Simulation summary

| Formula | Space group | Functional | Isotropic Eliashberg T_c (r2SCAN) [K] |
|---|---|---|---|
| La3Pd7Ge4 (lanthanum palladium germanide) | #12 | isotropic Eliashberg theory in r²SCAN | 0.9 |
| LiRuGe (lithium ruthenium germanide) | #63 | isotropic Eliashberg theory in r²SCAN | 0.0 |